Compound & Space group & System & Method & Remark & Result \\
\hline
antiperovskite Mn3HgN & Pm-3m & double counting: fixed, bands: r2scan, kelvin: 600 & r2SCAN+DMFT at 600 K with a fixed double counting & - & resistivity change with the assumed scattering rate scaled by 0.1 0.00 %; S²σ (paramagnetic, DMFT, T = 600 K) 0.0 μW/(cm K²); electronic thermal conductivity κ$_{e}$ in the paramagnetic state at 600 K from DMFT 6.3 W/m·K \\
CdAs$_{2}$ (cadmium diarsenide) & I4$_{1}$22 & temperature: 300, bands: hse06, carriers: holes, doping: 19 & strained cells' levels (r2SCAN, without spin-orbit coupling) & - & deformation potential constant for holes 0.4 eV \\
Sn$_{5}$Bi$_{6}$ & R$\bar{3}$m & - & r2SCAN & - & RMS Fermi velocity v$_{F}$,rms 11.27 10⁵ m/s; a-axis plasma frequency 7.25 eV; ω$_{p}$,b 7.25 eV; c-axis plasma energy ħω_p 6.50 eV \\
La$_{2}$AuGe$_{3}$ & P$\bar{6}$m2 & spin-orbit: if heavy & Eliashberg theory (on r2SCAN's linear response, with PBEsol's spin-orbit correction) & - & isotropic Eliashberg T$_{c}$ 4.4 K; anisotropic Eliashberg T$_{c}$ (r2SCAN, with any spin-orbit correction) 5.0 K; λ 0.83; α²F-weighted log-average phonon energy from r2SCAN, including any correction for SOC 9.8 meV; Sommerfeld coefficient γ (r2SCAN, SOC-corrected where applicable) 10.73 mJ/(mol K²); r2SCAN London penetration depth λ$_{L}$ in the clean limit, including any SOC correction 75 nm \\
Ba2YSb3Te8 & P21/m & - & r2SCAN+rVV10 & without LO-TO splitting & highest-frequency Γ mode without LO–TO splitting 180 cm⁻¹ \\
LiPN$_{2}$ & I$\bar{4}$2d & - & an optimally tuned hybrid & - & calculated energy band gap 6.0 eV \\
HgTi$_{2}$O$_{5}$ & P$\bar{1}$ & - & r2SCANh, of the electrons alone, at long wavelengths & - & optical anisotropy Δn 0.215; index of refraction (n) 2.247 \\
NbAl5 & C2/m & - & r2SCAN & - & ΔH$_{f}$ -0.1 eV atom⁻¹ \\
K$_{12}$TaO$_{6}$ & R$\bar{3}$ & - & r2SCAN & - & net magnetization 0.0 μ_B/atom \\
Ta2O3Cl3 & P4/mmm & gap: G0W0, wavelength: 589, thickness: 500 & r2SCAN with independent particles and G0W0's gap, where absorption reaches 1 per μm & by direct transitions alone, 0.10 eV above the indirect gap & absorption onset (α = 1 μm⁻¹) 2.74 eV \\
Mo2Tc & P-3m1 & (02-21) surface & r2SCAN+rVV10 & - & specific surface energy 3.5 J m⁻² \\
CaSnTeSe & P4/nmm & - & r2SCAN+rVV10 & - & ΔH$_{f}$ -1.2 eV atom⁻¹ \\
CdSbAs(100) surface & I2$_{1}$2$_{1}$2$_{1}$ & - & r2SCAN+rVV10 & - & specific surface energy 0.6 J m⁻² \\
Y$_{5}$Mg$_{4}$In$_{17}$Sn$_{4}$N$_{30}$ & P3 & - & r2SCAN & - & ρ$_{calc}$ 6.15 g/cm³; signed distance to the hull of all other phases (positive above) 49 meV per atom; E$_{coh}$ per atom 4.22 eV atom⁻¹ \\
ScZr2 & R-3m & spin-orbit: if heavy & anisotropic Eliashberg theory in r2SCAN & - & anisotropic Eliashberg T$_{c}$ (r2SCAN, with any spin-orbit correction) 9.5 K \\
HoYO2(O2) & Cm & temperature: 300, mass of: Ho, mass: 88.9 & Boltzmann equation in r2SCAN, with Ho's mass set to 88.9 & - & r2SCAN Boltzmann-transport lattice thermal conductivity κ$_{lat}$ at 300 K, averaged over x, y and z, with the mass of one element artificially changed 17.61 W/m·K; lattice thermal conductivity along the most conductive direction at 300 K (BTE, r2SCAN, atomic mass of one element changed) 18.92 W/m·K; lattice thermal conductivity along the least conductive direction at 300 K (BTE, r2SCAN, one element's atomic mass modified) 15.55 W/m·K; ratio of maximum to minimum directional lattice thermal conductivity at 300 K from the Boltzmann transport equation with r2SCAN and an altered atomic mass for one element 1.22; direction-averaged κ$_{L}$ at 300 K without isotope scattering (r2SCAN phonon BTE, modified atomic mass for one element) 17.62 W/m·K; mean relative phonon linewidth at 300 K (BTE, r2SCAN, one element's mass changed) 1.22 % \\